WMnSr$_{2}$O$_{6}$ in Fm$\bar{3}$m, in the Sr$_{2}$CuWO$_{6}$ lattice | r2SCAN | magnetization M 0.49 μB per atom
VMoS$_{3}$Se in P3m1, (0001) in-plane biaxial strain of -1.2% | PBE+D3(BJ) | magnetization M 0.11 μB per atom
CoMn$_{6}$BiO$_{12}$ in P1 | PBE+U | magnetization M 1.30 μB per atom
ordered TiCl$_{1.5}$Br$_{1.5}$, atomically thin sheet, biaxial strain ε$_{∥}$ = +2% | PBE+rVV10L | magnetization M 0.25 μB per atom
Co3Ir in Pmm2 | PBE | magnetization M 1.28 μB per atom
CoCaSi$_{2}$O$_{6}$ pyroxene, under uniaxial strain of +1% in the [010] direction | PBEsol | magnetization M 0.30 μB per atom
GaCuO$_{2}$ in P3m1 | PW91 | magnetization M 0.03 μB per atom
NbFePb$_{2}$O$_{6}$ in P4/mmm, (001) in-plane biaxial strain of +1.6% | r2SCAN | magnetization M 0.49 μB per atom
CoLaSrO$_{4}$ in Cmcm | PBEsol | magnetization M 0.17 μB per atom
Co$_{6}$ScGe$_{6}$ in P6/mmm | PBE | magnetization M 0.00 μB per atom
Ni$_{6}$FeOs in C2/m, +3% biaxial strain parallel to (001), zero out-of-plane strain | PBE | magnetization M 0.63 μB per atom
FeBi$_{2}$ScO$_{6}$ in R3, under uniaxial strain of +1.5% in the [0001] direction, other dimensions fixed | PBEsol (remark: not the ground state) | magnetization M 0.50 μB per atom
VOCl in Pmmn, +2.25% biaxial strain parallel to (001), zero out-of-plane strain | r²SCAN+D3(BJ) | magnetization M 0.67 μB per atom
RuIrCo2 in P4/mmm | PBEsol | magnetization M 0.42 μB per atom
Co$_{4}$Fe$_{3}$Mn in Cm | RPBE | magnetization M 2.19 μB per atom
AlAgCo in P3m1 | WC | magnetization M 0.35 μB per atom